Computed values

K4AgAuBi2 in C2/m; r²SCAN; shortest Au nearest-neighbour distance: 2.763 Å; largest Au–ligand distance in the first coordination shell: 2.763 Å
Au3Cu5Sn8 in Pm; PBEsol; shortest Au nearest-neighbour distance: 2.572 Å; largest Au–ligand distance in the first coordination shell: 2.893 Å
AuAgSn₃ in C2; r²SCAN; shortest Au nearest-neighbour distance: 2.775 Å; largest Au–ligand distance in the first coordination shell: 2.952 Å
PdAu4Cu3Sn4 in C2/m; r²SCAN; shortest Au nearest-neighbour distance: 2.653 Å; largest Au–ligand distance in the first coordination shell: 2.963 Å